{"compound": "WPd₂", "space_group": "Immm", "system": "+2% biaxial strain in the (001) plane", "method": "PBEsol", "lowest Γ-point phonon frequency excluding acoustic modes (imaginary reported as negative) [cm-1]": 108.6}